Simulation summary

We ran ωB97X-D3(BJ) on gaseous SiH3(Me-amd)⁻ (doublet, anion of: (N,N'-dimethylacetamidinato)silane) (remark: the ion is at best metastable) and found that its maximum Hirshfeld spin population on a single terminal H atom bonded to the central Si is 0.01 and its Hirshfeld spin population on the N,N'-dimethylacetamidinato ligand is 0.94.
When gaseous SiH3(nBu)⁺ (doublet, cation of: butylsilane) is calculated with ωB97X-D3(BJ), the maximum Hirshfeld spin population on a single terminal H atom bonded to the central Si is 0.04 and the Hirshfeld spin population on the butyl ligand is 0.74.
When gaseous SiH3(NH2)⁺ (doublet, cation of: aminosilane) is calculated with ωB97X-D3(BJ), the maximum Hirshfeld spin population on a single terminal H atom bonded to the central Si is 0.06 and the Hirshfeld Nα − Nβ for the amido ligand is 0.86.